Simulation summary

With DFT (r2SCAN), we obtain for Si-site B impurity at the 90-degree Shockley partial dislocation in Si [Fd-3m] (Burgers vector 1/6⟨112⟩, line along ⟨110⟩, glide plane (111), core structure: glide set, with the single-period reconstruction, one defect per 15.4 Å of line) (remark: this method missed its lab check) a binding energy to the dislocation (positive if they attract, charge -1) of 0.43 eV.